Calculated properties

optB88-vdW predicts that Pb2Cd3ZnSe6 in P4/mmm (at 1 GPa) has a density of states within about 0.4 eV of the Fermi level of 0.192 states/eV per atom.

LDA predicts that Ta2WOs in Fm-3m has a volume of 15.8 Å³/atom.

SevenNet-l3i5 (machine-learned potential) predicts that Sn2GeSi5 in Pm (remark: without LO-TO splitting) has a top optical phonon of 421 cm-1.

PBE0@PBE predicts that the barium strontium sulfide BaSr₂S₃ in P3̄m1, trigonal has a theoretical smallest direct gap of 4.304 eV.